Simulation summary

Crystal, Space group, System, Functional, Result
LuNiSn4, Cmmm, -, "r2SCAN, with independent particles", 193 nm k value of the film 2.29; film refractive index at 193 nm 0.95
SrMg5Al2 (130), Immm, -, r²SCAN, surface energy γ 0.80 J m⁻²
zinc-blende beryllium polonide, -, -, r²SCAN, elastic shear modulus 35 GPa; Young's modulus 85 GPa
YThN2, R-3m, -, r²SCAN, theoretical density 9.04 g/cm3; energy above the lowest-energy combination of other phases 31 meV atom⁻¹; crystal binding energy relative to isolated atoms 6.73 eV/atom; Fermi-level density of states 0.27 per eV per atom
Ag2Al2Te3Se, C2, -, HSE, calculated E_gap 2.07 eV
Ca4PdO6, R-3c, "temperature: 300, mass of: Ca, mass: 137.3", "Boltzmann equation in r2SCAN, with Ca's mass set to 137.3", "κl,avg (300 K, BTE, r2SCAN, mass of one element modified) 2.93 W/m-K; r2SCAN Boltzmann-transport lattice thermal conductivity κl along the best-conducting direction at 300 K after mass substitution on one element 3.72 W/m-K; κ_lat along the lowest-conductivity axis (T = 300 K, BTE, r²SCAN, mass of one atomic species changed) 2.54 W/m-K; ratio of κph along the most conductive direction to that along the least conductive at 300 K with one element assigned a different mass (Boltzmann transport, r²SCAN meta-GGA) 1.47; r2SCAN BTE isotope-pure κph at T = 300 K, averaged over directions, with one element assigned a different mass 2.96 W/m-K; mean relative phonon linewidth at 300 K (BTE, r2SCAN, one element's mass changed) 2.54 %"
Ba2P2Se6, P21/c, -, HSE06 with spin-orbit coupling where it matters, me* 1.07 m_e
Mg30CdZnO32, P4/mmm, -, r²SCAN, cell volume per atom 9.4 A^3/atom